Simulation summary

free-standing (101) slab of tetragonal (P42/nmc) Hf$_{0.5}$Zr$_{0.5}$O$_2$ with 6 cation layers, indexed on a 3.6 × 3.6 × 5.2 Å cell, Hf and Zr in alternate planes, bare, doped with 2 Gd for Hf and 1 O vacancy per 45 Å² cell, dopants in the middle layers by r2SCAN+rVV10 (remark: not checked against measurements; the doped film is only metastable; the k-mesh can miss a band edge; 4f levels left out) => IE (higher-E$_{vac}$ face) 7.15 eV, ionisation energy I measured to the lower of the slab's two vacuum levels 6.66 eV, depth of the conduction band minimum below the higher of the two surface vacuum levels 3.07 eV, electron affinity relative to the lower of the film's two vacuum levels 2.57 eV, theoretical E$_{gap}$ (counting any surface states) 4.1 eV